formula	theory	remark	result
amorphous Al39Hf26Sr19Si16 oxide	r²SCAN with HSE06's shift	a learned potential made the glass	calculated Tauc optical gap 6.11 eV; refractive index at 633 nm 1.776
amorphous Al78Hf14La8 oxide	r2SCAN meta-GGA	a learned potential made the glass	DC dielectric constant 11.2
amorphous Hf77Ti13Si10 oxide	r²SCAN with HSE06's shift	a learned potential made the glass	calculated Tauc optical gap 4.31 eV; refractive index at 633 nm 2.069
amorphous Ge49S27Te24	r2SCAN meta-GGA	a learned potential made the glass	DC dielectric constant 23.5
amorphous Si59P27Al14 oxide	r2SCAN meta-GGA	a learned potential made the glass	DC dielectric constant 4.15
amorphous GeTeSe (atomic ratio Ge:Te:Se = 25:41.2:33.8)	r²SCAN+D3	a learned potential made the glass	formation energy per atom -0.0468 eV/atom
amorphous SiN₁.₀₈₃ (3.041 g/cm3)	r²SCAN+rVV10	a learned potential made the glass	Young's modulus of elasticity 259 GPa; mean bond length ⟨d⟩ 1.805 Å; formation energy per atom -0.918 eV/atom; mean normal stress (positive in compression) 0.0089 GPa
amorphous GeS (atomic ratio Ge:S = 19:81)	r²SCAN+rVV10	a learned potential made the glass	ρ 2.343 g/cm^3; Young's modulus of elasticity 10.6 GPa; average atomic coordination 2.38; mean bond length ⟨d⟩ 2.175 Å; formation energy per atom -0.124 eV/atom